Calculated properties

Task: estimate the r2SCAN+rVV10 result for the reaction O-H* + Ta(NMe2)5 → O-Ta(NMe2)4* + HNMe2 (first ligand exchange) on Si(100)-(2×1), with one OH and one H on each dimer, and every OH on the same side of the row (1.18 nm² cell).
Answer: μz(TS) − μz(initial surface) per cell with z pointing out of the surface 0.41 e Å, Hirshfeld net atomic charge of the reacting oxygen in the activated complex -0.28 e, Hirshfeld net atomic charge of the reacting hydrogen in the activated complex 0.09 e, Hirshfeld net atomic charge of the reacting tantalum in the activated complex 0.95 e, Hirshfeld net atomic charge of the reacting nitrogen in the activated complex -0.20 e and net change over the step in the simulation cell's out-of-plane dipole (positive outwards, initial surface to final surface, any gas-phase product removed) 0.35 e Å

Task: estimate the optB88-vdW//rev-vdW-DF2 result for Al(CH3)* → Al* + CH3* on the Al-terminated NiAl(100) surface (remark: this method puts whole depositions too far uphill).
Answer: ΔE_rxn (species adsorbed separately) -0.23 eV

Task: estimate the r2SCAN on r2SCAN+rVV10 geometries result for one Ne atom in amorphous InGaZnO4 (at one cell's lowest site, centred 2.53 Å from the nearest atom of the undisturbed glass, closest contact Ne to O 2.62 Å) (remark: not checked against measurements; a learned potential made the glass).
Answer: E(host + dissolved gas) − E(host) − E(free gas) 0.17 eV

Q: What does LAK on r2SCAN geometries give for a Ga atom (bonded to 4 O; 3.67 Å from the defect) at interstitial H (charge -1; as a hydroxyl; nearest metals Ga at 2.5 Å, Ga at 2.6 Å, Zn at 2.6 Å, Zn at 2.9 Å and Zn at 3.4 Å) in amorphous Ga-Zn oxide (Ga:Zn = 1:1) (remark: such values missed their lab check; a learned potential made the glass; metals trap two of the electrons; includes a lasting rearrangement of the glass)?
A: The ⁷¹Ga C_Q is 16.2 MHz.

Task: estimate the HISS result for a substitutional nitrogen impurity (N_O) in an amorphous oxide of In and Zn in the atomic ratio 1:5 (O site originally coordinated by two Zn at 2.08 and 2.08 Å and two In at 2.20 and 2.31 Å) (remark: a learned potential made the glass; not checked against measurements, and a related check on crystals missed; one site in one model; includes a lasting rearrangement of the glass).
Answer: (+/-) thermodynamic transition level below the conduction band edge 0.97 eV

Task: estimate the LAK on r2SCAN geometries result for an O atom (bonded to 1 Ga and 2 Zn; 2.77 Å from the defect) at an O vacancy with one H 3.5 Å away (charge -1; as H on metal; the missing O was bonded to 2 Ga and 1 Zn; the metals nearest to the vacant site are Ga at 1.3 Å, Ga at 1.8 Å, Zn at 2.1 Å, Ga at 3.2 Å and Ga at 3.5 Å) in amorphous Ga-Zn oxide (Ga:Zn = 2:1) (remark: such values missed their lab check; a learned potential made the glass; metals trap two of the electrons).
Answer: oxygen-17 quadrupolar coupling C_Q 6.41 MHz

Q: What does RPBE ΔSCF on r2SCAN+rVV10 geometries give for a C atom (in C10H8Mg; bonded to 2 C and Mg, and to 3 Ta of the surface; one of 2 alike) of reacted MgCp2 (split into C10H8Mg (on Ta) and 2 × H (on Ta)) on Ta(110) (clean surface) (θ = 0.81 nm⁻²) (remark: not checked against measurements; other products may be lower)?
A: The core-level C 1s binding-energy shift (relative to C bonded to H, 2 C and Mg in gaseous MgCp2, after adding the adsorbate-free surface's work function) is -1.50 eV.

Q: What does r²SCAN give for an O atom (bonded to 1 In, 2 Ga and 1 Zn; 3.68 Å from the defect) at an O vacancy (charge +2; the missing O was bonded to 2 Ga and 1 Zn; nearest metals Ga at 2.0 Å, Ga at 2.3 Å, Ga at 2.6 Å, Zn at 2.7 Å and In at 3.4 Å) in amorphous In-Ga-Zn oxide (In:Ga:Zn = 1:4:1) (remark: such values missed their lab check; a learned potential made the glass; includes a lasting rearrangement of the glass)?
A: The oxygen-17 quadrupolar coupling C_Q is -2.26 MHz and the quadrupolar asymmetry is 0.84.

Q: What does rev-vdW-DF2 give for the reaction Al(N(CH3)2)2* + Ti(CH3)Cl3* → Al(N(CH3)2)2Cl* + Ti(CH3)Cl2* on Al-terminated Al3Ti(110) (remark: this method puts whole depositions too far uphill)?
A: The ΔE_rxn (species adsorbed separately) is 0.07 eV.

Task: estimate the harmonic transition-state theory on RPBE//rev-vdW-DF2 result for the reaction MoCp(CO)2(NO)* → Mo(CO)2(NO)* + (Cp)* on Mo(110) precovered with 4.6 NH per nm² (surface cell area 1.75 nm²) (remark: the barrier may be far too high, as the path may not begin at the reactant's lowest pose; DFT didn't follow the whole path; may be too fast, as any rise to the separated fragments isn't counted).
Answer: log10(reaction probability per collision from the gas) at 300 °C, site blocking by the layer ignored -6.8

Q: What does r²SCAN give for a nitrogen dangling bond with three Ga neighbours plus an added F atom, near the interface of SiO2 grown on the polar faces of GaN (d = 1.1 Å into GaN, interface 2: N-polar GaN(000-1)/SiO2) (remark: one site in one model; the site was built around H, so may be tight; a lower structure may be missing; the passivant doesn't stay bonded at the defect; the defect moves or rebonds away from this site; not checked against measurements)?
A: The energy to release F into an interstitial site 4.9 Å into GaN, Fermi level mid-gap in GaN is 1.41 eV and the F trapping energy relative to the F interstitial 4.9 Å into GaN (positive = bound), EF = EC of GaN is 0.94 eV.

Q: What does HSE06 ΔSCF on r2SCAN+rVV10 geometries give for a C atom (in C2H5O; bonded to 2 H, O and C) of reacted EtOH (split into C2H5O (on Si) and H (on C)) on bare 4H-SiC(11-20) (θ = 0.93 nm⁻²) (remark: other products may be lower)?
A: The C 1s binding energy (referenced to the vacuum level of the adsorbate-free surface, calibrated to one measured line) is 291.13 eV and the C 1s core-level shift with respect to the substrate line is 3.23 eV.